When Mn2GeS4 (Pnma) is measured, the ordered moment is 4.7 μB (orthorhombic, for Mn, 4.2 K). r2SCAN meta-GGA gives Mn2GeS4 (space group Pnma) a maximum spin moment within an atomic sphere of 4.34 μ_B, an avg. spin splitting (VBM − 1 eV to VBM) of 0.021 eV, an average spin splitting within 1 eV above the conduction band minimum of 0.020 eV and an energy of the most stable non-altermagnetic spin configuration with respect to the most stable altermagnetic one of 6.5 meV per magnetic atom.

r2SCAN meta-GGA gives antiperovskite SnFe<sub>3</sub>C (space group Pm-3m, no. 221) a carbon 2p occupation number per atom of 3.6 and a normalized first moment of the occupied C 2p projected density of states about E<sub>F</sub> of -5.48 eV.

r2SCAN meta-GGA gives the La-Pt-Au compound LaPt<sub>2</sub>Au<sub>3</sub> (space group P6/mmm, no. 191) an unscreened Drude plasma frequency ħω_p of 3.68 eV, an unscreened plasma energy (minimum over polarisation directions) of 3.15 eV, an energy of the lowest plasmon mode of 23.66 eV, a Q<sub>LSP</sub> (−ε′/ε″) at 633 nm of 0.26, an absorptance averaged over the solar spectrum in the opaque limit of 35 % and a light transmittance τ<sub>v</sub> of a 10 nm layer of 25 %.

r2SCAN+U gives DyCu3Mn4O12 (space group Im-3) a η of the EFG at Mn of 0.00, a size of the Mn NMR quadrupolar coupling C<sub>Q</sub> of 10.4 MHz, a highest ν<sub>NQR</sub>(Mn) of 3.12 MHz, a V<sub>zz</sub> at the O nucleus of -7.94 ×10²¹ V/m², a η of the EFG at O of 0.88 and a size of the O NMR quadrupolar coupling C<sub>Q</sub> of 4.91 MHz.

r2SCAN meta-GGA predicts that V2CrSi (space group P42/mmc) has an atomic volume of 12.3 Å^3/atom.

r2SCAN meta-GGA predicts that lithium molybdenum oxide (Li<sub>4</sub>MoO<sub>5</sub>) (space group P-1, no. 2) has a second-order elastic constant C<sub>45</sub> of 25.8 GPa, a second-order elastic constant C<sub>46</sub> of 12.2 GPa and a second-order elastic constant C<sub>56</sub> of -0.2 GPa.

r2SCAN meta-GGA gives Zr<sub>2</sub>GeTe (space group R3m, no. 160) a density of states at the Fermi energy of 0.10 per eV per atom.

r2SCAN meta-GGA gives PrPd2Ge (space group Pnma) a Pr 5d contribution to N(E<sub>F</sub>) in states per eV per Pr atom of 0.55, a Pd 4d contribution to N(E<sub>F</sub>) in states per eV per Pd atom of 0.19, a Ge 4s contribution to N(E<sub>F</sub>) in states per eV per Ge atom of 0.019 and a Ge 4p contribution to N(E<sub>F</sub>) in states per eV per Ge atom of 0.43.

r2SCAN shifted to the HSE06 gap + spin-orbit coupling predicts that Li2TeBr6 (space group P-31m) has a long-wavelength refractive index of 2.36, an optical dielectric constant of 5.56, a real part of the complex refractive index at 589 nm of 2.65, a long-wavelength Δn of 0.068, a birefringence (λ = 589 nm) of 0.088 and a direct absorption edge (α = 1 μm⁻¹) of 2.53 eV.

HSE06 hybrid DFT predicts that TiCs<sub>2</sub>Te<sub>2</sub>Se (space group P-1, no. 2) has a calculated direct band gap of 1.67 eV, a calculated fundamental gap including spin–orbit effects of 1.61 eV and a calculated min. direct gap (incl. SOC) of 1.61 eV.

r2SCAN meta-GGA predicts that the Ir-Zn-Al compound Ir<sub>2</sub>ZnAl (space group Fm-3m, no. 225) has a minimum Ir–Al interatomic distance of 2.59 angstrom and a minimum Ir–Zn interatomic distance of 2.59 angstrom.

r2SCAN meta-GGA predicts that the Ho-Pd-Ga compound HoPdGa<sub>2</sub> (space group Cmcm, no. 63) has an average partial charge on holmium by Bader partitioning of 1.59 e, an average partial charge on palladium by Bader partitioning of -1.15 e and an average partial charge on gallium by Bader partitioning of -0.22 e.